DFT results

Q: What does DFT (r2SCAN) give for AgSiY (P-62m, hexagonal)?
A: The crystallographic density D_x is 6.23 g/cm^3, the formation energy with respect to competing phases is -41 meV/atom, the cohesive energy (E_coh) is 4.53 eV per atom and the density of states at the Fermi energy is 0.13 per eV per atom.

Task: estimate the DFT (LDA) result for NaCl-type lanthanum antimonide.
Answer: crystallographic density D_x 6.60 g/cm^3, formation energy with respect to competing phases -178 meV/atom and density of states at the Fermi energy 0.14 per eV per atom

Q: What does r²SCAN+rVV10 give for Bi2O6Te (Cmce, orthorhombic)?
A: The crystallographic density D_x is 8.94 g/cm^3, the formation energy with respect to competing phases is 10 meV/atom and the cohesive energy (E_coh) is 4.08 eV per atom.

Experiment gives MnO2 (P42/mnm) a density of 5.03 g/cm³ (pyrolusite, 298 K) and a cohesive energy of 4.4716 eV per atom (tetragonal, 0 K).
Q: What does r²SCAN+rVV10 give for β-MnO2 (P42/mnm)?
A: The crystallographic density D_x is 5.29 g/cm^3 and the cohesive energy (E_coh) is 5.13 eV per atom.

Task: estimate the DFT (r2SCAN) result for AsCeNRh (P4/nmm, tetragonal).
Answer: crystallographic density D_x 8.02 g/cm^3, formation energy with respect to competing phases -107 meV/atom, cohesive energy (E_coh) 5.54 eV per atom and density of states at the Fermi energy 0.62 per eV per atom

Q: What does DFT (r2SCAN) give for V2MoRu (Fm-3m)?
A: The crystallographic density D_x is 9.02 g/cm^3, the formation energy with respect to competing phases is -25 meV/atom, the cohesive energy (E_coh) is 5.63 eV per atom and the density of states at the Fermi energy is 0.34 per eV per atom.

Task: estimate the DFT (PBEsol) result for OSc3 (P6_322, hexagonal).
Answer: crystallographic density D_x 3.63 g/cm^3, formation energy with respect to competing phases 48 meV/atom and density of states at the Fermi energy 1.44 per eV per atom

Task: estimate the r²SCAN+D4 result for silicon monotelluride (SiTe) (Pnma, orthorhombic).
Answer: crystallographic density D_x 4.81 g/cm^3 and formation energy with respect to competing phases 349 meV/atom

Task: estimate the DFT (r2SCAN) result for Mg3Au2Zn (P-3m1).
Answer: crystallographic density D_x 8.45 g/cm^3, formation energy with respect to competing phases 20 meV/atom, cohesive energy (E_coh) 2.70 eV per atom and density of states at the Fermi energy 0.26 per eV per atom

Q: What does DFT (r2SCAN) give for LaNiP2Sc (P-3m1, trigonal)?
A: The crystallographic density D_x is 5.30 g/cm^3, the formation energy with respect to competing phases is 36 meV/atom, the cohesive energy (E_coh) is 5.34 eV per atom and the density of states at the Fermi energy is 0.25 per eV per atom.

In the lab, RbI (Fm-3m) shows a density of 3.55 g/cm³ (NaCl type) and a cohesive energy of 2.7 eV per atom.
Q: What does r²SCAN+rVV10 give for B1 rubidium iodide?
A: The crystallographic density D_x is 3.60 g/cm^3, the formation energy with respect to competing phases is -282 meV/atom and the cohesive energy (E_coh) is 2.84 eV per atom.

Task: estimate the r²SCAN+rVV10 result for BrCd2Sb (I-42d, tetragonal).
Answer: crystallographic density D_x 5.18 g/cm^3, formation energy with respect to competing phases 75 meV/atom and cohesive energy (E_coh) 2.08 eV per atom

Task: estimate the DFT (r2SCAN) result for ScTaC (Pmmn).
Answer: crystallographic density D_x 8.53 g/cm^3, formation energy with respect to competing phases 6 meV/atom, cohesive energy (E_coh) 7.17 eV per atom and density of states at the Fermi energy 0.30 per eV per atom

Q: What does r²SCAN+rVV10 give for AsCdInS (R3m, rhombohedral)?
A: The crystallographic density D_x is 5.20 g/cm^3, the formation energy with respect to competing phases is 20 meV/atom and the cohesive energy (E_coh) is 3.08 eV per atom.

Q: What does r²SCAN+rVV10 give for NdMnSi2 (Cmcm)?
A: The crystallographic density D_x is 5.79 g/cm^3, the formation energy with respect to competing phases is -10 meV/atom and the density of states at the Fermi energy is 0.30 per eV per atom.

Q: What does DFT (r2SCAN) give for FeMn2Si (F-43m, cubic)?
A: The crystallographic density D_x is 7.13 g/cm^3, the formation energy with respect to competing phases is 53 meV/atom, the cohesive energy (E_coh) is 4.17 eV per atom and the density of states at the Fermi energy is 0.39 per eV per atom.

Task: estimate the r²SCAN+rVV10 result for Br6CsV2 (P-31m, trigonal).
Answer: crystallographic density D_x 3.81 g/cm^3, formation energy with respect to competing phases 57 meV/atom and cohesive energy (E_coh) 3.57 eV per atom

Task: estimate the DFT (r2SCAN) result for CPt32 (Pm-3m, cubic) (spin polarisation off).
Answer: crystallographic density D_x 20.84 g/cm^3, cohesive energy (E_coh) 5.68 eV per atom and density of states at the Fermi energy 1.61 per eV per atom

Q: What does DFT (r2SCAN) give for Zr3Ta2Ga3 (P63/mcm)?
A: The crystallographic density D_x is 9.35 g/cm^3, the formation energy with respect to competing phases is 3 meV/atom, the cohesive energy (E_coh) is 5.73 eV per atom and the density of states at the Fermi energy is 0.37 per eV per atom.

Q: What does DFT (r2SCAN) give for D019 InTi3 (P6_3/mmc, hexagonal)?
A: The crystallographic density D_x is 5.96 g/cm^3, the formation energy with respect to competing phases is 21 meV/atom, the cohesive energy (E_coh) is 4.28 eV per atom and the density of states at the Fermi energy is 0.68 per eV per atom.

Q: What does DFT (r2SCAN) give for As3NaZn4 (R-3m, rhombohedral)?
A: The crystallographic density D_x is 5.23 g/cm^3, the formation energy with respect to competing phases is -16 meV/atom and the cohesive energy (E_coh) is 2.30 eV per atom.

Task: estimate the r²SCAN+rVV10 result for ordered Bi2Te0.5S2.5 (Cm, monoclinic).
Answer: crystallographic density D_x 6.70 g/cm^3, formation energy with respect to competing phases 30 meV/atom and cohesive energy (E_coh) 3.20 eV per atom

Q: What does DFT (r2SCAN) give for InO6Sc3 (Ia-3, cubic)?
A: The crystallographic density D_x is 4.70 g/cm^3 and the cohesive energy (E_coh) is 6.49 eV per atom.

Task: estimate the DFT (r2SCAN) result for CCu2N2 (I4/mmm, tetragonal).
Answer: crystallographic density D_x 4.56 g/cm^3 and cohesive energy (E_coh) 4.62 eV per atom

Task: estimate the DFT (r2SCAN) result for Al2CTi6 (P-3m1, trigonal).
Answer: crystallographic density D_x 4.23 g/cm^3, formation energy with respect to competing phases 26 meV/atom, cohesive energy (E_coh) 5.24 eV per atom and density of states at the Fermi energy 0.77 per eV per atom

Task: estimate the r²SCAN+rVV10 result for niobium tetratelluride (NbTe4) (P4/mcc, tetragonal).
Answer: crystallographic density D_x 6.80 g/cm^3, formation energy with respect to competing phases 18 meV/atom, cohesive energy (E_coh) 3.72 eV per atom and density of states at the Fermi energy 0.29 per eV per atom

Q: What does r²SCAN+rVV10 give for Zn5Te4Se (P3m1)?
A: The crystallographic density D_x is 5.64 g/cm^3, the formation energy with respect to competing phases is 23 meV/atom and the cohesive energy (E_coh) is 2.68 eV per atom.

Task: estimate the DFT (PBEsol) result for AuCa7O16 (P1, triclinic).
Answer: crystallographic density D_x 4.08 g/cm^3, formation energy with respect to competing phases 126 meV/atom and density of states at the Fermi energy 0.05 per eV per atom

Task: estimate the r²SCAN+rVV10 result for Bi3SbTe2 (P3m1, trigonal).
Answer: crystallographic density D_x 8.12 g/cm^3, formation energy with respect to competing phases 7 meV/atom, cohesive energy (E_coh) 2.73 eV per atom and density of states at the Fermi energy 0.05 per eV per atom

Q: What does r²SCAN+rVV10 give for C6H4O4N2 (P-1, triclinic)?
A: The crystallographic density D_x is 1.83 g/cm^3, the formation energy with respect to competing phases is 216 meV/atom and the cohesive energy (E_coh) is 5.27 eV per atom.

Q: What does DFT (r2SCAN) give for Y3Zn8 (Immm, orthorhombic)?
A: The crystallographic density D_x is 6.31 g/cm^3, the formation energy with respect to competing phases is 22 meV/atom, the cohesive energy (E_coh) is 2.59 eV per atom and the density of states at the Fermi energy is 0.55 per eV per atom.

Q: What does r²SCAN+rVV10 give for BCuHg2Se4 (I-4, tetragonal)?
A: The crystallographic density D_x is 7.44 g/cm^3, the formation energy with respect to competing phases is 38 meV/atom and the cohesive energy (E_coh) is 3.04 eV per atom.